When the reaction Y(HCOO)2* + F* → Y vacancy + YF(HCOO)2(g) at a top Y atom (originally bonded to 3 O and 3 F) on fluorinated bixbyite Y2O3(111), with 3.1 F per nm² (1.94 nm² cell) is calculated with HSE06-D3(BJ)//r2SCAN+rVV10 (remark: not checked against measurements; a state may be metastable), the E_des of the etch product is 7.71 eV. When the reaction Fe(acac)3* → Fe vacancy + Fe(acac)3(g) at a top Fe atom (originally bonded to 5 F) on fivefold-coordinated site on FeF₃(01-12) (surface unit cell of 1.33 nm²) is calculated with r2SCAN+rVV10 (remark: not checked against measurements; a state may be metastable; another spin state is close in energy; crowded by its periodic images), the E_des of the etch product is 3.42 eV.